DFT results

When Pca2_1 HfO2:(Al,Si) with 6.25% Al and 3.12% Si on the cation sublattice and 1.56% charge-compensating V_O on the O sublattice (stress-free, one quasi-random Hf29Al2SiO63 cell, uniform polarization reversal with the polar and spacer layers swapping roles) is calculated with DFT (PBEsol) (remark: not checked against measurements), the energy of the polarization-reversed state with respect to the starting state, for a fixed dopant arrangement is 20.0 meV per formula unit and the spontaneous polarization Ps (half the switched charge along c) is 38.0 μC/cm2.
We ran DFT (r2SCAN) on a nitrogen dopant on an oxygen site in YAG (Y3Al5O12) and found that its distance between N and its nearest neighbor O in the +5 charge state is 1.24 angstrom, its N displacement from the ideal lattice site, charge state +5 is 1.48 angstrom, its distance between N and its nearest neighbor O in the +4 charge state is 1.33 angstrom, its N displacement from the ideal lattice site, charge state +4 is 1.40 angstrom, its distance between N and its nearest neighbor Al in the +1 charge state is 1.89 angstrom and its N displacement from the ideal lattice site, charge state +1 is 0.25 angstrom.
We ran ωB97M-V//ωB97X-D3(BJ) on gaseous InCl2(OtBu) (name: (tert-butoxo)dichloroindium) (remark: the ion is at best metastable) and found that its E(cation//cation) − E(cation//neutral) is -0.81 eV.
We ran PBE0-D3(BJ)//ωB97X-D3(BJ) on the gas-phase ion-pair formation e⁻ + Ni(CO)(CNMe) → Ni(CNMe)⁻ + CO⁺ + e⁻ (CNMe: methyl isocyanide) (remark: not checked against measurements; the double hybrid and the other functionals disagree) and found that its thermochemical threshold at 0 K is 15.89 eV.
When an O atom (neighbours Ga at 1.77 Å (which has 4 O), Ga at 1.79 Å (4 O)) in amorphous Ga-Zn oxide (Ga:Zn = 5:1) (defect-free, quenched sample 2) is calculated with HSE06 ΔSCF on r2SCAN geometries (remark: not checked against measurements; a learned potential made the glass), the O 1s binding energy relative to the average for oxygen in the defect-free film is -0.92 eV.
When the reaction HfCl4 → HfCl3* + Cl* at a full inhibitor layer of aniline (bound by aniline → C6H6N* + ½ H2; 4.3 per nm²), less one molecule per cell, on bare NiAl(110) (0.92 nm² cell, gas at 10 Pa) is calculated with transition-state theory on optB88-vdW//r2SCAN+rVV10 (remark: not checked against measurements; from a constrained structure, not a true saddle; the top may be a constrained point on the way into the layer; with estimated vibrations), the log10 of the surface reaction rate constant relative to the adsorbed state, k in s⁻¹, T = 250 °C is 6.2.
When a shorted capacitor of polar (Pca21) Hf0.5Zr0.5O2 (111) between Ru(0001) electrodes (6 cation planes thick, ordered alloy, hcp Ru strained to fit the film, abrupt single-domain model, polarization counted from cubic fluorite, polarized from bottom to top, with one O vacancy just under cation plane 6 from the bottom (by its place in the cubic fluorite), on a site that is threefold in the bulk, one per 45 Å², neutral cell, planes counted from the interface that the polarization points away from) is calculated with r2SCAN+rVV10 (remark: not checked against measurements), the band shift due to the defect at cation plane 1, relative to EF is -0.07 eV, the band shift due to the defect at cation plane 2, relative to EF is -0.19 eV, the band shift due to the defect at cation plane 3, relative to EF is -0.33 eV, the band shift due to the defect at cation plane 4, relative to EF is -0.43 eV, the band shift due to the defect at cation plane 5, relative to EF is -0.52 eV and the band shift due to the defect at cation plane 6, relative to EF is 0.02 eV.
We ran TASK on oxygen interstitial close to the amorphous Al2O3/amorphous InGaZnO4 interface (2.3 Å into the amorphous InGaZnO4 from interface 1, bonded to 2 O at charge +2, bonded to 2 Ga + 1 Zn at charge -2) (remark: one site in one model; shallow levels aren't counted; includes a wider rearrangement of the stack; the defect moves or rebonds away from this site) and found that its stable charge state at the VBM of amorphous InGaZnO4 is 0.00 e and its stable charge state at the CBM of amorphous InGaZnO4 is -2 e.
When the aqueous cleavage of the Ti-N bond of Ti(NH2)3-NHTi(NH2)3 (a cluster model of a nitrogen-rich nitride of Ti) by H2O2 (keeping its O-O bond) (3 further explicit waters, etchant at 1 mol/L, a path on which the metal first binds the new group) is calculated with B3LYP-D4/C-PCM (remark: this method missed its lab check; another path, with a much lower barrier, may be taken instead; the metal has fewer neighbors than in many solids, so may react far more easily than its film; the metal may hold too few waters; ωB97M-V's barriers on metals are below measured ones; forms with a further bridge, which can be much lower, were left out), the ΔG at 25 °C from the lower to the upper of the two points defining the ωB97M-V barrier is 48.8 kJ/mol.
We ran ωB97M-V//r2SCAN+rVV10 on fluorinated α-Al2O3(0001) (15.3 bridging F/nm²) with adsorbed MoF6 (coverage 0.73 per nm², intact) (remark: not checked against measurements) and found that its adsorption energy E_ads (negative = exothermic) is -0.26 eV.
When As substituting for Si at the Σ13 (510)[001] symmetric tilt grain boundary in diamond-cubic Si (substituting for Si 3.5 Å from the boundary plane, charge +1, one solute atom per 1.51 nm²) is calculated with DFT (r2SCAN) (remark: not checked against measurements; no finite-size charge correction), the ΔE_seg (bulk Si substitutional reference, negative = exothermic segregation) is -0.10 eV.
When CoCp2 adsorbed on α-cristobalite SiO2(101) with 4.9 single silanols per nm² (coverage 0.61 per nm², intact) is calculated with RPBE-D3//r2SCAN+rVV10 (remark: the same calculation in r2SCAN+rVV10 missed its lab check), the adsorption energy E_ads (negative = exothermic) is -0.66 eV.